W (110), bare, reaction SiH3(NiPr2) → SiH2(NiPr2)* + H* (SiH3(NiPr2) = (diisopropylamino)silane) at a full inhibitor layer of (dimethylamino)trimethylsilane (bound by SiMe3(NMe2) → SiC5H14N* + ½ H2; 2.0 per nm²), less one molecule per cell,, 1.48 nm² supercell, gas pressure 10 Pa | transition-state theory on rev-vdW-DF2//r2SCAN+rVV10 (remark: not checked against measurements; with estimated vibrations) | Arrhenius activation energy of the surface reaction starting from the adsorbed state at 250 °C: 0.04 eV | lg(k/s⁻¹) for the reaction starting from the adsorbed state, 250 °C: 12.6 | log10 of the reverse rate constant in s⁻¹ at 250 °C: 9.2 | log10 of the reactive sticking coefficient at 250 °C: 0.0
amorphous SiO2 with 4.1 OH per nm², reaction O-H* + Ru(EtCp)2 → O-Ru(EtCp)* + EtCpH (Ru(EtCp)2 = bis(ethylcyclopentadienyl)ruthenium) at a full inhibitor layer of butyltrihydroxysilane (bound by Si(nBu)(OH)3 + H* → SiC4H11O2* + H2O; 2.8 per nm²), less one molecule per cell,, 1.45 nm² cell, gas at 10 Pa | transition-state theory on optB88-vdW//r2SCAN+rVV10 (remark: not checked against measurements; an unconfirmed saddle; one patch of a glass that a learned potential made; the slab has a lower form; with estimated vibrations) | Arrhenius activation energy of the surface reaction starting from the adsorbed state at 250 °C: 2.02 eV | lg(k/s⁻¹) for the reaction starting from the adsorbed state, 250 °C: -8.4 | log10 of the reverse rate constant in s⁻¹ at 250 °C: 4.8 | log10 of the reactive sticking coefficient at 250 °C: -14.4
bare C54-TiSi₂(001) slab, reaction Mo(CO)6 → Mo(CO)5* + CO* (with further changes of bonds), 1.57 nm² supercell, gas pressure 10 Pa | transition-state theory on rev-vdW-DF2//r2SCAN+rVV10 (remark: this method missed its lab check on sticking probabilities; includes a rearrangement of the surface; other bonds change too; the adsorbed molecule has a nearly broken bond; the slab has a lower form) | Arrhenius activation energy of the surface reaction starting from the adsorbed state at 250 °C: 0.36 eV | lg(k/s⁻¹) for the reaction starting from the adsorbed state, 250 °C: 9.9 | log10 of the one-way (forward) rate per site in s⁻¹ at 250 °C, with no reverse reaction: 4.2
bare Ru(0001), reaction Ru(EtCp)2 → C14H17Ru* + H* (by C-H scission; Ru(EtCp)2 = bis(ethylcyclopentadienyl)ruthenium) at a full inhibitor layer of pentanenitrile (bound by BuCN → C5H8N* + ½ H2; 2.5 per nm²), less one molecule per cell,, 1.57 nm² cell, gas at 10 Pa | transition-state theory on optB88-vdW//r2SCAN+rVV10 (remark: not checked against measurements; with estimated vibrations) | Arrhenius activation energy of the surface reaction starting from the adsorbed state at 250 °C: 0.93 eV | lg(k/s⁻¹) for the reaction starting from the adsorbed state, 250 °C: 4.1 | log10 of the reverse rate constant in s⁻¹ at 250 °C: 6.3 | log10 of the reactive sticking coefficient at 250 °C: -1.7
bare Mo(110), reaction Ru(EtCp)2 → C14H17Ru* + H* (by C-H scission; Ru(EtCp)2 = bis(ethylcyclopentadienyl)ruthenium) at a full inhibitor layer of aniline (bound by aniline → C6H6N* + ½ H2; 2.6 per nm²), less one molecule per cell,, 1.54 nm² cell, gas at 10 Pa | transition-state theory on optB88-vdW//r2SCAN+rVV10 (remark: not checked against measurements; with estimated vibrations) | Arrhenius activation energy of the surface reaction starting from the adsorbed state at 250 °C: 0.19 eV | lg(k/s⁻¹) for the reaction starting from the adsorbed state, 250 °C: 11.3 | log10 of the reverse rate constant in s⁻¹ at 250 °C: 3.7 | log10 of the reactive sticking coefficient at 250 °C: 0.0
bare TiN(100), reaction [C6H5N]H* + Mo(NtBu)2(NMe2)2 → [C6H5N]Mo(NtBu)2(NMe2)* + HNMe2 (Mo(NtBu)2(NMe2)2 = bis(tert-butylimido)bis(dimethylamido)molybdenum) at a full inhibitor layer of aniline (bound by aniline → C6H6N* + ½ H2; 4.5 per nm²), less one molecule per cell,, 1.78 nm² cell, gas at 10 Pa | transition-state theory on optB88-vdW//r2SCAN+rVV10 (remark: not checked against measurements; an unconfirmed saddle; with estimated vibrations) | Arrhenius activation energy of the surface reaction starting from the adsorbed state at 250 °C: 1.42 eV | lg(k/s⁻¹) for the reaction starting from the adsorbed state, 250 °C: -5.1 | log10 of the reactive sticking coefficient at 250 °C: -19.8
a-Si₃N₄ slab terminated by NH₂ (4.3 nm⁻²) and NH (4.3 nm⁻²), reaction [C2H3O2]* + Mo(CO)6 → [C2H3O2]Mo(CO)5* + CO at a full inhibitor layer of acetic acid (bound by AcOH + NH2* → C2H3O2* + NH3; 4.3 per nm²), less one molecule per cell,, 1.16 nm² supercell, gas pressure 10 Pa | transition-state theory on optB88-vdW//r2SCAN+rVV10 (remark: not checked against measurements; its edge-sharing tetrahedra may be unusually reactive; one patch of a glass that a learned potential made; the slab has a lower form; with estimated vibrations) | Arrhenius activation energy of the surface reaction starting from the adsorbed state at 250 °C: 1.15 eV | lg(k/s⁻¹) for the reaction starting from the adsorbed state, 250 °C: 1.7 | log10 of the reverse rate constant in s⁻¹ at 250 °C: 7.3 | log10 of the reactive sticking coefficient at 250 °C: -8.4
a-Al₂O₃ (7.2 OH/nm²), reaction O-H* + Ru(EtCp)2 → O-Ru(EtCp)* + EtCpH (Ru(EtCp)2 = bis(ethylcyclopentadienyl)ruthenium) at a full inhibitor layer of bis(dimethylamino)dimethylsilane (bound by SiMe2(NMe2)2 + H* → SiC4H12N* + C2H7N; 1.8 per nm²), 1.11 nm² supercell, gas pressure 10 Pa | transition-state theory on optB88-vdW//r2SCAN+rVV10 (remark: not checked against measurements; one patch of a glass that a learned potential made; the slab has a lower form; with estimated vibrations) | Arrhenius activation energy of the surface reaction starting from the adsorbed state at 250 °C: 3.20 eV | lg(k/s⁻¹) for the reaction starting from the adsorbed state, 250 °C: -19.0 | log10 of the reverse rate constant in s⁻¹ at 250 °C: 9.6 | log10 of the reactive sticking coefficient at 250 °C: -29.2
Cu₂O(100) with a bridging OH density of 5.6 nm⁻², as a model of the native oxide on Cu, reaction Ru(tmm)(CO)3 → Ru(tmm)(CO)2* + CO (Ru(tmm)(CO)3 = tricarbonyl(trimethylenemethane)ruthenium) at a full inhibitor layer of (dimethylamino)trimethylsilane (bound by SiMe3(NMe2) + H* → SiC3H9* + C2H7N; 2.8 per nm²), less one molecule per cell,, 1.43 nm² supercell, gas pressure 10 Pa | transition-state theory on r2SCAN+rVV10 (remark: not checked against measurements; with estimated vibrations) | Arrhenius activation energy of the surface reaction starting from the adsorbed state at 250 °C: 1.68 eV | log10(ν / s⁻¹) of the reaction out of the adsorbed state at 250 °C: 11.9 | lg(k/s⁻¹) for the reaction starting from the adsorbed state, 250 °C: -4.3 | log10 of the reverse rate constant in s⁻¹ at 250 °C: 8.6 | log10 of the reactive sticking coefficient at 250 °C: -15.5
a-HfO₂ (6.7 OH/nm²), reaction O-H* + InMe3 → O-InMe2* + CH4 (InMe3 = trimethylindium), 1.19 nm² supercell, gas pressure 10 Pa | transition-state theory on rev-vdW-DF2//r2SCAN+rVV10 (remark: this method missed its lab check on sticking probabilities; one patch of a glass that a learned potential made) | Arrhenius activation energy of the surface reaction starting from the adsorbed state at 250 °C: 0.29 eV | lg(k/s⁻¹) for the reaction starting from the adsorbed state, 250 °C: 9.7 | log10 of the reverse rate constant in s⁻¹ at 250 °C: 0.5 | log10 of the reactive sticking coefficient at 250 °C: -0.5
Cu (111), bare, reaction RuO4 → RuO3* + O* at a full inhibitor layer of pyridine (bound by pyridine → C5H4N* + ½ H2; 4.7 per nm²), less one molecule per cell,, 1.48 nm² supercell, gas pressure 10 Pa | transition-state theory on optB88-vdW//r2SCAN+rVV10 (remark: not checked against measurements; with estimated vibrations) | Arrhenius activation energy of the surface reaction starting from the adsorbed state at 250 °C: 0.56 eV | lg(k/s⁻¹) for the reaction starting from the adsorbed state, 250 °C: 7.8 | log10 of the reverse rate constant in s⁻¹ at 250 °C: 10.9 | log10 of the one-way (forward) rate per site in s⁻¹ at 250 °C, with no reverse reaction: 4.3
hydroxylated m-ZrO₂(-111) with 4.5 bridging OH/nm², reaction [C4H9O]* + Ru(tmm)(CO)3 → [C4H9O]Ru(tmm)(CO)2* + CO (Ru(tmm)(CO)3 = tricarbonyl(trimethylenemethane)ruthenium) at a full inhibitor layer of butanal (bound by butanal + H* → C4H9O*; 3.0 per nm²), 1.33 nm² supercell, gas pressure 10 Pa | transition-state theory on ωB97M-V//r2SCAN+rVV10 (remark: not checked against measurements; an unconfirmed saddle; with estimated vibrations) | Arrhenius activation energy of the surface reaction starting from the adsorbed state at 250 °C: 1.79 eV | lg(k/s⁻¹) for the reaction starting from the adsorbed state, 250 °C: -4.1 | log10 of the reverse rate constant in s⁻¹ at 250 °C: 12.5 | log10 of the reactive sticking coefficient at 250 °C: -16.2